Q: What does r²SCAN+rVV10 give for a single Zr adatom on the Al(111) surface (remark: this method missed its lab check on barriers)?
A: The surface migration energy by the hopping mechanism, easiest direction is 0.112 eV.

Q: What does RPBE give for a single W adatom on a coherently strained Ru bilayer on a substrate of Cu(111) (remark: not checked against measurements; the adatom is partly embedded, or the surface buckles under it; probably depends on the cell's size; the added element's arrangement is assumed)?
A: The surface migration energy by the hopping mechanism, easiest direction is 1.101 eV.

Q: What does RPBE give for a single Mn adatom on the Re(0001) surface (remark: the same calculation in r2SCAN+rVV10 missed its lab check on barriers)?
A: The surface migration energy by the hopping mechanism, easiest direction is 0.092 eV.

Task: estimate the GGA-PBEsol result for a single Pt adatom on Ag(100) (remark: the same calculation in r2SCAN+rVV10 missed its lab check on barriers).
Answer: surface migration energy by the hopping mechanism, easiest direction 1.145 eV and exchange diffusion barrier with a surface atom 0.513 eV